- hexagonal Al1 Ru3 Sn1 Y1 (space group P63/mmc): r2SCAN+D3(BJ)-ATM calculated bandgap energy 0.00 eV
- orthorhombic As1 S1 Y1 (space group Pnma): PET-OMAD-S (machine-learned potential) heat of formation -1.66 eV per atom
- CBrN (space group R3m): LDA conduction-band effective mass 1.15 m_0
- trigonal Ge2 Se1 Te3 Zn2 (space group P3m1): r2SCANh calculated smallest direct gap 0.668 eV
- tetragonal Fe1 Hf2 In1 (space group P4/mmm): WC DOS within ~0.2 eV of EF 0.726 states/eV per atom, Fermi velocity averaged over the Fermi surface 3.221 10⁵ m/s, degree of spin polarisation around EF 26.00 %, maximum spin magnetic moment on a single atom 0.907 μB
- rhombohedral C4 Mg1 N8 Sn3 (space group R-3m): HSE elastic modulus C13 56.13 GPa, elastic modulus C33 185.4 GPa, elastic modulus C44 20.24 GPa, νH 0.336, isotropic aggregate VP 5.247 km/s, transverse elastic wave velocity in the polycrystal 2.607 km/s
- double perovskite strontium aluminum tantalate, (110) in-plane biaxial strain of +1.5%, no out-of-plane cell relaxation: vdW-DF3-opt2 mh* (harmonic average over directions) 1.169 m_0
- Ga5N2P2As (space group C2221): GGA-PBEsol (remark: doubtful: it relaxed to a cell whose proportions differ from the given one's by over 8%) atomic volume 16.5 Å³/atom
- Mn2CoPdNi2 (space group P4/mmm), at 4 GPa: HSE (remark: doubtful: the cell isn't fully relaxed) magnetic moment 2.11 μB per atom
- Zn2Hg3Te5 (space group I-4m2), on the lattice of Cd2Hg3Te5: LDA calculated bandgap energy 0.00 eV
- cubic BTO: r²SCAN νH 0.230, isotropic aggregate VP 7.474 km/s, transverse elastic wave velocity in the polycrystal 4.424 km/s, θD from the mean sound velocity 624.6 K; vs experimental value: BaTiO3 (P4mm): longitudinal speed of sound = 5.65 km/s (293 K, sample density 5.5 g/cm3), transverse speed of sound = 3.16 km/s (ceramic, poled, 90° cut to poling axis); BaTiO3 (tetragonal, P4mm): Poisson's ratio = 0.332 (293 K, polycrystal average from single-crystal data)
- zinc-blende aluminum nitride, pressurized to 12 GPa: SCAN+rVV10 conduction-band effective mass 0.37 m_0